TiSi2O6 glass, reaction Ti-O + NH3 → Ti-NH2 + H-O of one molecule with one Ti-O bond, at one 1.79 Å bond picked as typical, with the attacked Ti bonded to 4 O, and the leaving O to 1 Si and 1 Ti at an angle of 129° to the bond, in the product by r2SCAN+rVV10 (remark: a learned potential made the glass; other bonds change too; the attacked bond doesn't fully break) → Bader charge of the attacked Ti 2.28 e, Bader charge of the leaving O -1.46 e, Bader charge of the molecule's N -1.33 e, Bader charge of the transferred H 0.67 e